DFT results

| Compound | System | Theory | Remark | Result | lab value |
|---|---|---|---|---|---|
| the reaction SiFI2* → SiFI* + I* on Si-terminated PtSi(011) (axes b < a < c) | - | harmonic transition-state theory on r²SCAN+rVV10//rev-vdW-DF2 | the same calculation in rev-vdW-DF2 missed its lab check on barriers; the saddle has no imaginary mode on a rigid slab | log10 k_fwd (s⁻¹) at 200 °C 11.7; log10 k_fwd (s⁻¹) at 300 °C 11.8; log10 k_fwd (s⁻¹) at 400 °C 11.9; 300 °C reverse rate constant per site at unit coverages, log10(k/s⁻¹) 7.7 | - |
| 3C-SiC | boron at the carbon position (BC), 3C polytype, charge +1, spin 1, about C3v symmetry, nucleus: Si with 3 C at 1.89 Å and 1 B at 1.93 Å, 1.93 Å from the atom with the most spin | PBEsol on HSE06 geometries | the ground state is unsure; the isotropic part lacks core polarization | isotropic ²⁹Si hyperfine parameter A_iso 12.5 MHz; b(²⁹Si) (A∥ = a + 2b) 0.45 MHz | - |
| bare Cu(111) | surface Cu atom (bonded to 9 Cu, and to O of the adsorbate; level with the adsorbate-free surface's top heavy atom) beside reacted POCl3 (split into Cl2OP (on Cu) and Cl (on Cu)), coverage 1.14 per nm² | r²SCAN ΔSCF on r²SCAN+rVV10 geometries | its lab check passed, but had no case like this; other products may be lower | Cu 2p3/2 BE (vs. EF, one-point calibration to experiment) 932.50 eV; Cu 2p3/2 core-level shift with respect to the substrate line -0.30 eV; Cu 2p3/2 core-level shift excluding final-state screening, relative to the same line of the substrate -0.32 eV; final-state contribution to the Cu 2p3/2 core-level shift relative to the substrate peak 0.02 eV | - |
| electron-impact dissociative attachment of CrO2F2 gas forming CrO2F and F⁻ | - | PBE0-D3(BJ)//ωB97X-D3(BJ) | not checked against measurements; the double hybrid and the other functionals disagree | Eth (thermochemical, 0 K) 0.92 eV | - |
| OH-terminated α-cristobalite SiO2(101) with 4.9 single Si-OH groups per nm² | band of the torsion of NH2 bonded to Mo (one mode per cell) at the reacting site after the step O-MoCl4* + NH3 → O-MoCl3(NH2)* + HCl (earlier: MoCl5 binds at O-H and loses Cl as HCl), 1.6 nm² cell | rev-vdW-DF2 | such values missed their lab check in r2SCAN+rVV10; the product may have lower forms | harmonic frequency 468 cm^-1 | - |
| hydroxylated alpha-Al2O3 (0001) carrying 15.3 × 10¹⁴ bridging OH/cm² | band of the O-H stretch of hydrogen-bonded OH bonded to two Al (2 modes per cell) at the reacting site before the step O-H* + HfI4 → O-HfI3* + HI, 1.4 nm² cell | GGA-PBEsol | - | d_avg of the bonds involved in the stretching mode 0.989 Å | - |
| epsilon1-Cu3Ge | r2SCAN structure, axes a < c < b | LAK | - | ballistic conductance per unit area across the (001) plane 0.717 ×10¹⁵ S/m²; ballistic conductance per unit area across the (100) plane 0.803 ×10¹⁵ S/m²; ballistic conductance per unit area across the (010) plane 0.806 ×10¹⁵ S/m²; ballistic conductance per unit area across the (110) plane 0.835 ×10¹⁵ S/m²; ballistic conductance per unit area across the (101) plane 0.803 ×10¹⁵ S/m²; ballistic conductance per unit area across the (011) plane 0.752 ×10¹⁵ S/m² | - |
| amorphous solid Ir80O20 | melt-quenched, atoms at rest | PBEsol + Kubo-Greenwood | the same calculation in r2SCAN missed its lab check on glasses; its elements have begun to separate, so it may depend on the cell's size; a learned potential made the glass | ρ_res 117 micro-ohm cm | - |
| non-crystalline In–Ga–Zn oxide with [In]:[Ga]:[Zn] = 1:3:6 | Zn atom (bonded to 3 O; 2.72 Å from the defect) at an O vacancy (charge +2; the missing O was bonded to 4 Zn; nearest metals Zn at 2.2 Å, Zn at 2.3 Å, Zn at 2.5 Å, Zn at 2.6 Å and Zn at 2.7 Å) | r²SCAN | not checked against measurements; a learned potential made the glass; without the cell's charged background, about 0.2 eV higher per unit of positive charge; with the core hole its sign may differ | initial-state Zn 1s binding energy relative to the average for zinc in the defect-free film 0.79 eV; initial-state ΔBE(Zn 1s) vs. the same atom without the defect 0.31 eV | - |
| non-crystalline In–Ga–Zn oxide with [In]:[Ga]:[Zn] = 2:3:1 | O atom (bonded to 2 Ga and 1 Zn; 3.33 Å from the defect) at an O vacancy (charge +2; the missing O was bonded to 1 In and 2 Ga; nearest metals Ga at 2.2 Å, In at 2.3 Å, Ga at 2.4 Å, Ga at 3.4 Å and Zn at 3.5 Å) | LAK on r²SCAN geometries | such values missed their lab check; a learned potential made the glass | ¹⁷O quadrupolar coupling constant C_Q 5.13 MHz | - |
| adsorbate-free Ir(111) | surface Ir atom (bonded to H and 9 Ir, and to B of the adsorbate; 0.1 Å above the adsorbate-free surface's top heavy atom; one of 2 alike) beside reacted BH3 (split into BH (on Ir) and 2 × H (on Ir)), coverage 0.98 per nm² | RPBE ΔSCF on r²SCAN+rVV10 geometries | its lab check passed, but had no case like this; other products may be lower | Ir 4f7/2 BE (vs. EF, one-point calibration to experiment) 60.73 eV; Ir 4f7/2 core-level shift with respect to the substrate line -0.08 eV | - |
| hcp Tl | - | r²SCAN | - | a 3.543 Å; cell parameter along the c axis 5.545 Å | a = 3.46 Å (hex) |
| polar o-HfO2 (100) (bulk Pmn2_1, free-standing slab, 8 cation layers) | indexed on a 3.4 × 5.1 × 3.8 Å cell, bare | HSE06 on r²SCAN+rVV10 geometries | not checked against measurements | surface energy σ (mean of both faces) 1.81 J m-2; energy with respect to the bulk monoclinic (P21/c) phase 684.3 meV per cation; energy of the parent bulk crystal relative to the bulk monoclinic (P21/c) phase 135.6 meV per cation; magnitude of the vacuum-level offset between the two faces 0.00 eV | - |
| Rh_6/TiC(100) (clean surface) | unreacted with the surface | GGA-PBEsol | the same calculation in r2SCAN+rVV10 missed its lab check; a larger cell may hold a lower, longer shape | energy of the heaped or upright form less the flat-lying form 1.13 eV | - |
| L21 Rh2CuSn | - | r²SCAN + spin-orbit coupling | not checked against measurements | λe-ph 0.104; transport EPC constant λtr 0.111; logarithmic average phonon frequency ω_log 13.0 meV | - |
| InGaZnO4 with an amorphous structure | O atom (bonded to 2 Ga and 1 Zn; 3.88 Å from the defect) at interstitial H (charge -1; as a hydroxyl; nearest metals In at 2.4 Å, Zn at 2.5 Å, Ga at 2.6 Å, Zn at 2.9 Å and In at 3.0 Å) | LAK on r²SCAN geometries | such values missed their lab check; a learned potential made the glass; the structure isn't a minimum in HSE06; it may ionize in a larger cell; metals trap two of the electrons, and in HSE06 such forms are almost never as stable as charge +1 | ¹⁷O quadrupolar coupling constant C_Q 4.96 MHz | - |
| ion-pair dissociation of gaseous As(SH) into As⁺ and SH⁻ by electron impact | - | r²SCAN-D4//ωB97X-D3(BJ) | not checked against measurements; an atom's spin-orbit lowering may be too small | Eth (thermochemical, 0 K) 10.37 eV | - |
| (2×2)-O/Ru(0001) (0.25 ML, hcp hollow) | Cl atom (in Cl2Si; bonded to Si) of reacted SiCl4 (split into Cl2Si (on O and Ru) and 2 × Cl (on Ru)), coverage 0.99 per nm² | r²SCAN ΔSCF on r²SCAN+rVV10 geometries | not checked against measurements; other products may be lower | Cl 2p3/2 core-electron binding energy shift (ΔCEBE) relative to Cl bound to Si in an isolated SiCl4 molecule once the adsorbate-free substrate's work function is added -2.58 eV; Cl 2p3/2 initial-state shift vs. Si-bound Cl in SiCl4(g), adsorbate-free surface work function added -0.43 eV; final-state contribution to the Cl 2p3/2 core-level shift relative to Cl bonded to Si in gas-phase SiCl4, with the work function of the adsorbate-free surface added -2.15 eV | - |
| GaN(10-10), with one NH2 on each top Ga and one H on each top N | band of the antisymmetric N-H stretch of weakly hydrogen-bonded NH2 bonded to Ga (6 modes per cell), 1.0 nm² cell | r²SCAN+rVV10 | not checked against measurements | IR intensity per cell with the field normal to the surface 0.1 km/mol | - |
| interstitial O2 in amorphous InGaZnO_x (In:Ga:Zn = 2:1:1) | at a site beside a void where it rests at charge 0 as a triplet O2 molecule, with O bonded to In at 2.61 Å, and O bonded to Zn at 2.30 Å, Fermi level at the conduction band minimum, against O2 gas | HISS | a learned potential made the glass; not checked against measurements, and a related check on crystals missed; without dispersion; one site in one model | formation energy of the defect in the 0 charge state 1.57 eV | - |
| the first transition state in the aqueous oxidation of the Si-Si bond of SiHF2-SiH3 (a cluster model of silicon) by H2O2 | 3 further explicit waters, etchant at 1 mol/L, multistep oxidation; at this point: Si-O forms and H transfer | B3LYP-D4/C-PCM | - | Si-Si bond distance (bond to the leaving group) 2.357 Å; unsigned wavenumber of the imaginary mode 383 cm^-1; interatomic distance r(Si-O) for the developing bond 1.983 Å; angle θ between the incipient bond and the bond to the leaving group (LG) 86 deg | - |
| cubic BP | gallium at the boron position (GaB), neutral, 1e20 defects/cm³ | HSE06 (partly with r²SCAN force constants) + T-matrix and Boltzmann transport | the same calculation in r2SCAN missed its lab check | average inverse relaxation time for phonon-defect scattering at 1.5 THz 0.16 ns⁻¹; average inverse relaxation time for phonon-defect scattering at 2 THz 0.61 ns⁻¹; average inverse relaxation time for phonon-defect scattering at 3 THz 5.5 ns⁻¹; average inverse relaxation time for phonon-defect scattering at 4 THz 72 ns⁻¹; average inverse relaxation time for phonon-defect scattering at 6 THz 100 ns⁻¹; average inverse relaxation time for phonon-defect scattering at 8 THz 100 ns⁻¹ | - |
| adsorbed gold atom on freestanding single-layer arsenene (β phase) | - | r²SCAN+rVV10 | - | q at EF = E_VBM + Eg/2 0.00 e | - |
| wurtzite GaN with B on 4.17% of the cation sites | (0001) film at -2% biaxial strain, one quasi-random Ga46B2N48 cell | r²SCAN+rVV10 | not checked against measurements | c-axis longitudinal acoustic velocity with piezoelectric stiffening 8.54 km s⁻¹ | - |